DFT results

Compound & Symmetry & Method & Remark & Enthalpy of mixing ΔH$_{mix}$ from the R$\bar{3}$m end members Lu$_2$CCl$_2$ and Sc$_2$CCl$_2$ [meV atom⁻¹] \\
\hline
LuScCCl2 & P2/m & DFT (LDA) & doubtful: it includes the strain energy of another functional's geometry & 8.440 \\